{"formula": "K4MnMo3O12", "sg": "P-1", "xc": "r2SCAN+U", "m_e*[100] [m_0]": 3.7}
{"formula": "TlAgSbBr6", "sg": "P-31c", "xc": "r2SCAN+rVV10", "spectral width of the indefinite-permittivity range [eV]": 0.00, "average imaginary part of the interband relative permittivity (800–2500 nm)": 4.4}
{"formula": "YNi9In2", "sg": "R-3m, no. 166", "xc": "DFT (r2SCAN)", "m(Y) [Bohr magnetons]": -0.06}
{"formula": "CeCuSn", "sg": "P6_3/mmc, no. 194", "xc": "DFT (r2SCAN)", "worst-axis resistivity scaling figure of merit ρ_0 × λ [×10⁻¹⁶ Ω m²]": 177, "spin polarization of the current [%]": 3}